Formula	Space group	Functional	Harmonic heat capacity per volume at 298 K by r2SCAN [MJ/(m³·K)]
N2TiV	R-3m	r2SCAN, harmonic	3.27